With r2SCAN meta-GGA, we obtain for a vacancy on the Y sublattice next to H at an interstitial site in C-type yttria a metastable acceptor ionization energy (0/-) of 0.47 eV and a metastable E(-/2-) - E_VBM of 0.81 eV.

Calculations on N on O's site next to a vacancy of Zn in wurtzite ZnO (space group P63mc) with r2SCAN meta-GGA (remark: N_O–v_Zn can rearrange into a lower defect) yield a metastable E(2+/+) - E_VBM of -0.03 eV, a metastable E(+/0) - E_VBM of 0.99 eV, a metastable acceptor ionization energy (0/-) of 0.66 eV and a metastable E(-/2-) - E_VBM of 0.75 eV.

Calculations on a Mg-for-Hf substitution next to a N-for-O substitution in monoclinic hafnia (space group P2₁/c) with r2SCAN meta-GGA yield a metastable acceptor ionization energy (0/-) of 1.86 eV, a metastable E(-/2-) - E_VBM of 1.55 eV and a metastable E(2-/3-) - E_VBM of 1.84 eV.

Calculations on Ge on Al's site next to Si on Al's site in wurtzite AlN (space group P63mc) with HSE06 hybrid DFT yield a metastable E(2+/+) - E_VBM of 4.42 eV, a metastable E_CBM - E(2+/+) of 1.18 eV, a metastable E(+/0) - E_VBM of 3.74 eV, a metastable donor ionization energy (+/0) of 1.85 eV, a metastable acceptor ionization energy (0/-) of 5.42 eV and a metastable E_CBM - E(0/-) of 0.18 eV.

Calculations on a Ge-for-La substitution next to a N-for-O substitution in hexagonal lanthana with PBE0 yield a metastable E(4+/3+) - E_VBM of 1.92 eV.

With HSE06 hybrid DFT, we obtain for an As-for-Ge substitution next to H at an interstitial site in tetragonal germania a metastable E(2+/+) - E_VBM of 3.26 eV, a metastable E_CBM - E(2+/+) of 0.48 eV, a metastable E(+/0) - E_VBM of 2.73 eV and a metastable donor ionization energy (+/0) of 1.01 eV.

Calculations on a N-for-O substitution next to a Zr-for-Ga substitution in beta-gallium(III) oxide with HSE06 hybrid DFT (remark: N_O–Zr_Ga(+5) may not be converged; the host may rearrange around N_O–Zr_Ga(+5)) yield a metastable E(5+/4+) - E_VBM of 0.74 eV and a metastable E_CBM - E(5+/4+) of 3.44 eV.

Calculations on a Si-for-Al substitution next to H at an interstitial site in theta-aluminum oxide with r2SCAN meta-GGA yield a metastable E(2+/+) - E_VBM of 3.94 eV and a metastable E(+/0) - E_VBM of 1.49 eV.